First-principles data

crystal; space group; case; theory; remark; result
otherwise bare GaN(10-10); -; "reaction GaCl2* → GaCl* + Cl* (decomposition of an adsorbed fragment; the group's Cl moves to a surface N atom that is two bonds from its site, and its Ga atom bonds to a surface Ga atom that is three or more bonds from its site) at two bonded surface atoms (Ga-H and N-GaCl2), lateral cell area of 1.32 nm²"; RPBE//r²SCAN+rVV10; "r2SCAN+rVV10 missed its lab check on barriers; a higher saddle may lie on the way; a spin crossing wasn't calculated; the surface rearranged as it relaxed"; "activation barrier 2.52 eV; reverse barrier 0.34 eV"
Si dangling bond with three N back-bonds plus an added F atom near the interface between Si3N4 and the polar faces of GaN; -; 1.0 Å into amorphous Si3N4 from interface 2 (N face, (000-1), of GaN); r²SCAN; "one site in one model; one charge is only metastable; the glass itself may hold the carrier; a lower structure may be missing; involves a charge at which the stack's own anions bond to each other; the carrier is trapped on other atoms nearby; the same calculation in HSE06 missed its lab check"; transition level above valence band of GaN (+2/+1) -0.49 eV
fluorinated (-111)-oriented slab of monoclinic HfO2 with 18.3 × 10¹⁴ fluorine atoms per cm²; -; "ligand transfer F* + TiCl4 → Cl* + TiFCl3, which hands Cl to a top Hf atom (originally bonded to 5 F and 3 O; already with 2 Cl in place of as many F; already 2.8 Å from its original site), A = 1.31 nm² per surface cell"; transition-state theory on rev-vdW-DF2//r²SCAN+rVV10; "r2SCAN+rVV10 missed its lab check on barriers; a higher saddle may lie on the way; a ligand has nearly transferred in the adsorbed state; a lower path may exist; the barrier may be largely the molecule's release from another site; the starting surface has a lower form; the surface is metastable, as it has a lower form"; "log10 of the rate constant of crossing the barrier in s⁻¹ (from the adsorbed state, 150 °C) -4.3; log10 of the rate constant of crossing the barrier in s⁻¹ (from the adsorbed state, 250 °C) -1.2; log10 of the rate constant of crossing the barrier in s⁻¹ (from the adsorbed state, 350 °C) 1.0"
the reaction Rh(CH2CHCHCH2)(Cp)* + O* → Rh(Cp)* + CH2CHCHCH2O* on Rh(211) precovered with 7.9 O per nm²; -; 1.78 nm² cell; rev-vdW-DF2; "this method missed its lab check on clean surfaces' barriers; the layer rearranges into a higher form than its reference, and a lower one may exist; the clean surface's value is doubtful; the clean surface's cell may differ in width"; energy of the transition state less that on the clean surface, both relative to the gas 3.14 eV
α-cristobalite SiO2(101) with a single-silanol density of 4.9 nm⁻²; -; "reaction O-AlEt2* + H2O2 → O-AlEt(OOH)* + C2H6 (co-reactant's ligand exchange; following O-H* + AlEt3 → O-AlEt2* + C2H6; the grafted Al is bonded to one O and one OH of the surface), lateral cell size 1.63 nm²"; RPBE//r²SCAN+rVV10; r2SCAN+rVV10 missed its lab check on barriers; "activation barrier (from the adsorbed state) 0.82 eV; transition-state energy (relative to the separated reactants) 0.33 eV; reverse barrier (from the adsorbed products) 1.39 eV"
amorphous In-Ga oxide (In:Ga = 1:5); -; "Ga atom (neighbours O at 1.86, 1.89 and 1.90 Å; H at 1.54 Å; nearest metal Ga at 3.09 Å; 1.54 Å from the defect) at an O vacancy holding one H (charge -1; as H on metal; the missing O was bonded to 3 Ga; nearest metals Ga at 1.7 Å, Ga at 1.8 Å, Ga at 2.2 Å, In at 3.2 Å and Ga at 3.4 Å)"; HSE06 on r²SCAN geometries; "such values missed their lab check; a learned potential made the glass; metals trap two of the electrons, and in HSE06 such forms are almost never as stable as charge +1"; "quadrupole coupling C_Q of ⁷¹Ga -15.8 MHz; field-gradient asymmetry η 0.89"
amorphous oxide with a metal composition of In:Ga:Zn = 2:1:3; -; "O atom (bonded to 1 In, 1 Ga and 1 Zn; 3.40 Å from the defect) at interstitial H (charge +1; as a hydroxyl; nearest metals In at 2.6 Å, Ga at 2.6 Å, In at 2.7 Å, In at 3.1 Å and In at 3.2 Å)"; HSE06 on r²SCAN geometries; "such values missed their lab check; a learned potential made the glass; includes a lasting rearrangement of the glass"; quadrupole coupling C_Q of ¹⁷O 5.43 MHz
an O vacancy near the interface of amorphous HfO2 on amorphous SiO2 (model 2); -; 1.2 Å into the amorphous SiO2 from interface 1, total charge 0, reaction: Si-Si + H2 → Si-H + H-Si; HSE06 + transition-state theory with a kT/h prefactor; "one path at one site in one model; an end point may not be fully relaxed; may include a change elsewhere in the stack; the path dips below its end; the products have a lower arrangement; not checked against measurements"; "log10 of the zero-point-corrected reverse rate per second (at 125 °C) -11.1; log10 of the zero-point-corrected reverse rate per second (at 400 °C) -1.1"
BaF2 (barium difluoride); Fm-3m; C1 (fluorite) structure, fully relaxed tensile deformation in the [110] direction; r²SCAN; -; "volume change (at 1% tensile strain) 0.4 %; volume change (at 2.5% tensile strain) 0.9 %; volume change (at 5% tensile strain) 2.0 %; volume change (at 7.5% tensile strain) 3.1 %; volume change (at 10% tensile strain) 4.3 %; volume change (at 12.5% tensile strain) 5.7 %"
amorphous indium gallium oxide with an atomic In:Ga ratio of 1:2; -; "O atom (bonded to 3 In and 1 Ga; 3.20 Å from the defect) at interstitial H (charge +1; as a hydroxyl; nearest metals In at 2.5 Å, In at 2.5 Å, In at 2.7 Å, Ga at 2.7 Å and Ga at 2.7 Å)"; HSE06 on r²SCAN geometries; "such values missed their lab check; a learned potential made the glass"; quadrupole coupling C_Q of ¹⁷O -1.68 MHz
CH3CH2I* → CH2CH2I* + H* on Ru(0001) precovered with 2.9 tmm nm⁻²; -; 1.02 nm² cell, tmm: trimethylenemethane; optB88-vdW//rev-vdW-DF2; "the same calculation in rev-vdW-DF2 missed its lab check on clean surfaces' barriers; further bonds break past the saddle"; "activation barrier from the adsorbed reactant 1.15 eV; energy of the transition state relative to the gas-phase reactant 0.68 eV"
aqueous Si-O scission with HF2⁻ as the etching species (Si(OSiH3)F2-OSiH3 cluster for SiO2); -; A-type (associative) path, +1 explicit H2O, 1 M etchant; PBE0-D3(BJ)/SMD//B3LYP-D4; "this method missed its lab check; with so few waters the barrier may be far off"; "Gibbs energy barrier at 25 °C (largest rise from the reactants or any minimum reached first) 49.1 kJ/mol; log10 of the Eyring rate per bond in s⁻¹ (25 °C, 1 mol/L of etchant) 4.2"
rutile titanium(IV) oxide; P42/mnm; point defect Rh_Ti, charge 0, spin 1/2, about C2h symmetry, nucleus: O with 2 Ti at 1.90 to 1.96 Å and 1 Rh at 2.00 Å, 2.0 Å from the atom with the most spin, mean of 2 alike; r²SCAN on HSE06 geometries; -; "quadrupole coupling eQVzz/h of ¹⁷O -4.92 MHz; net spin on the atom (in its Voronoi cell) 0.013 electrons"
single Ti adatom at a close-packed step of V(110); -; -; transition-state theory on PBEsol; "the same calculation in r2SCAN+rVV10 missed its lab check on barriers; the prefactor is assumed, and may be tenfold off"; "rate per path of descending the step by exchange (25 °C) 1.8e+06 s⁻¹; rate per path of descending the step by exchange (100 °C) 3.3e+07 s⁻¹; rate per path of descending the step by exchange (250 °C) 9.3e+08 s⁻¹; rate per path of descending the step by exchange (400 °C) 5.9e+09 s⁻¹"
Ge (germanium); Fd-3m; Zn_Ge at a Lomer edge dislocation, Burgers vector 1/2⟨110⟩, line along ⟨110⟩, glide plane (001), core structure: 5/7 ring, one defect per 16.1 Å of line; HSE06 on r²SCAN geometries; "the same calculation in r2SCAN missed its lab check in Si; an electronic state is unsure; the crystal between the cell's cores is strongly sheared"; "binding energy to the dislocation (positive if they attract, Fermi level 0.05 eV above the valence band) 1.11 eV; binding energy to the dislocation (positive if they attract, Fermi level 0.14 eV above the valence band) 1.11 eV"
fluorinated bixbyite In2O3(111) with 3.4 F/nm²; -; ligand transfer F* + SiCl2(CH3)2 → Cl* + SiFCl(CH3)2, which hands Cl to a top In atom (originally bonded to 3 O and 3 F), A = 1.78 nm² per surface cell; RPBE//r²SCAN+rVV10; "not checked against measurements; the reagent may bind far more strongly at the surface's O"; adsorption energy before reaction (negative if bound) 0.37 eV